Simulation summary

When MnTe<sub>4</sub>V in P2/m is calculated with r2SCAN+rVV10, the bulk elastic modulus is 33 GPa.

When Bi<sub>2</sub>MnO<sub>8</sub>Pd<sub>3</sub> in P-1 is calculated with r2SCAN+U, the bulk elastic modulus is 111 GPa.

When C26H32N4O8Zn in P-1 is calculated with r2SCAN+rVV10, the bulk elastic modulus is 19 GPa.

When Ca<sub>2</sub>Ir<sub>3</sub>RhSi<sub>4</sub> in P-4m2 is calculated with DFT (r2SCAN), the bulk elastic modulus is 160 GPa.

We ran DFT (r2SCAN) on NbMn2 in P63/mmc and found that its bulk elastic modulus is 112 GPa.

We ran r2SCAN+rVV10 on C<sub>18</sub>H<sub>20</sub>N<sub>2</sub>O<sub>4</sub>S<sub>2</sub> in P-1 and found that its bulk elastic modulus is 16 GPa.

When NaBi2Sb3O11 in Pn-3 is calculated with DFT (r2SCAN), the bulk elastic modulus is 125 GPa.

We ran DFT (r2SCAN) on B<sub>2</sub>Ni<sub>4</sub>Ta in Cmmm and found that its bulk elastic modulus is 268 GPa.

When AuTa<sub>4</sub> in Fmmm is calculated with DFT (r2SCAN), the bulk elastic modulus is 199 GPa.

We ran DFT (r2SCAN) on AlBaGa<sub>3</sub> in I4mm and found that its bulk elastic modulus is 54 GPa.

When C<sub>12</sub>H<sub>22</sub>Br<sub>2</sub> in C2/c is calculated with r2SCAN+rVV10, the bulk elastic modulus is 12 GPa.

When Al<sub>3</sub>La<sub>2</sub>Ni<sub>2</sub> in C2/m is calculated with DFT (r2SCAN), the bulk elastic modulus is 82 GPa.

When GePdSn in F-43m is calculated with DFT (r2SCAN), the bulk elastic modulus is 100 GPa.

We ran r2SCAN+rVV10 on Bi<sub>4</sub>La<sub>2</sub>Rh in P-4m2 and found that its bulk elastic modulus is 61 GPa.

When AuNb<sub>6</sub>Ru in Pm-3 is calculated with DFT (r2SCAN), the bulk elastic modulus is 208 GPa.

When In<sub>7</sub>Sr<sub>2</sub> in P-3m1 is calculated with DFT (r2SCAN), the bulk elastic modulus is 41 GPa.

When Y8AsP3Se4 in R-3m is calculated with DFT (r2SCAN), the bulk elastic modulus is 84 GPa.

When Al<sub>2</sub>CaGaZn in I4mm is calculated with DFT (r2SCAN), the bulk elastic modulus is 70 GPa.

We ran DFT (r2SCAN) on Mg<sub>2</sub>O<sub>8</sub>Pt<sub>3</sub> in C2/m and found that its bulk elastic modulus is 138 GPa.

When CrCs<sub>2</sub>F<sub>6</sub> in Fm-3m is calculated with r2SCAN+U, the bulk elastic modulus is 18 GPa.

When double perovskite Ca<sub>2</sub>CoO<sub>6</sub>Te is calculated with r2SCAN+U, the bulk elastic modulus is 147 GPa.

When Ga<sub>9</sub>Ru<sub>5</sub>Y<sub>2</sub> in I4/mmm is calculated with DFT (r2SCAN), the bulk elastic modulus is 152 GPa.

When CGeO<sub>7</sub>Y<sub>2</sub> in P-1 is calculated with DFT (r2SCAN), the bulk elastic modulus is 131 GPa.

When NbGaSi in Cmcm is calculated with DFT (r2SCAN), the bulk elastic modulus is 159 GPa.

When Cl<sub>5</sub>K<sub>2</sub>Pu in Pnma is calculated with r2SCAN+rVV10, the bulk elastic modulus is 24 GPa.

When Sc<sub>4</sub>Se<sub>3</sub>Zn in Cmmm is calculated with DFT (r2SCAN), the bulk elastic modulus is 80 GPa.

When As<sub>2</sub>AuNi in P-3m1 is calculated with DFT (r2SCAN), the bulk elastic modulus is 122 GPa.

We ran r2SCAN+U on CoO<sub>6</sub>PbSe<sub>2</sub> in Pna2<sub>1</sub> and found that its bulk elastic modulus is 60 GPa.

We ran DFT (r2SCAN) on HoCr6Ge6 in Amm2 and found that its bulk elastic modulus is 86 GPa.

We ran DFT (r2SCAN) on LiCaGaN2 in P21/c and found that its bulk elastic modulus is 115 GPa.

We ran DFT (r2SCAN) on InIrTb<sub>4</sub> in F-43m and found that its bulk elastic modulus is 69 GPa.

When InLi<sub>2</sub>Rh in F-43m is calculated with DFT (r2SCAN), the bulk elastic modulus is 78 GPa.